Simulation summary

compound	theory	remark	result
the reaction CH2CC* + O* → CHCC* + OH* on Mo(111)	harmonic transition-state theory on rev-vdW-DF2	this method missed its lab check on barriers	200 °C forward rate constant per site at unit coverages, log10(k/s⁻¹) 0.8; 300 °C forward rate constant per site at unit coverages, log10(k/s⁻¹) 3.0; 400 °C forward rate constant per site at unit coverages, log10(k/s⁻¹) 4.5; log10(k_rev/s⁻¹) at 300 °C, per site at unit coverages 7.5
CCCHCHCCC(a) → CCHCHCC(a) + C2(a) on the ruthenium (0001) surface	harmonic transition-state theory on RPBE//rev-vdW-DF2	the barrier may be too low, as DFT didn't follow the whole path	200 °C forward rate constant, log10(k/s⁻¹) 2.4; 300 °C forward rate constant, log10(k/s⁻¹) 4.3; 400 °C forward rate constant, log10(k/s⁻¹) 5.6; log10(k_rev/s⁻¹) at 300 °C, per site at unit coverages 3.4